Computed values

HISS gives an O monovacancy near the interface of ZnO(11-20) capped with amorphous Al2O3 (z = 2.3 Å into a-Al2O3 (z = 0 at interface 2), bonding neighbors: 3 Al) (remark: one site in one model; a nearby site is lower; a lower state of another sort isn't counted; not converged with the cell's size; a lower structure may be missing; the same calculation in HSE06 missed its lab check) a +2/+1 trap level above the ZnO valence band edge of 2.49 eV.